At the r²SCAN level, YScFe2Si2 (space group P4/nmm, #129) shows a net magnetic moment of 0.00 μB/atom.